Calculated properties

We ran vdW-DF-cx on CdZn2S3 (P3m1) (on the lattice of CdZn2Se3) and found that its computed minimum direct energy gap is 1.127 eV. When SnIn$_{3}$Pd$_{8}$ (P-6m2, #187) is calculated with r2SCAN, the mean atomic volume is 16.7 Å^3/atom. When an isolated sheet of platinum diselenide is calculated with GFN1-xTB (tight binding), the directionally averaged hole effective mass (harmonic mean) is 2.032 m_0. We ran PBEsol on Zn$_{2}$MgTe$_{3}$ (P3m1, #156) (biaxially strained by -1.6% in the (11-20) plane) and found that its strain energy E$_{s}$ is 3.854 meV atom⁻¹ and its average of the two in-plane principal stresses (tension taken as positive) is -1.225 GPa. When CuPt-ordered Ga$_{2}$PAs is calculated with GFN1-xTB (tight binding) (remark: without LO-TO splitting), the highest phonon wavenumber at q = 0 (without LO–TO splitting) is 303 1/cm. We ran PBEsol+D3 on an isolated sheet of InBi$_{2}$SbSe$_{6}$ (remark: doubtful: it includes the strain energy of another functional's geometry) and found that its enthalpy of formation is -0.30 eV/atom. When InTe (Fm-3m) (-3% uniaxial strain along [001], other dimensions held) is calculated with PET-OMat-S (machine-learned potential), the lowest optical phonon frequency at Γ (imaginary shown as negative) is 62.58 1/cm. When In6Sb5N (P31m) (-3.6% biaxial strain in the (0001) plane) is calculated with r2SCAN, the electronic DOS in a window of about ±0.4 eV centered on the Fermi energy is 0.094 states/eV per atom, the strain energy E$_{s}$ is 30.14 meV atom⁻¹ and the average of the two in-plane principal stresses (tension taken as positive) is -4.495 GPa.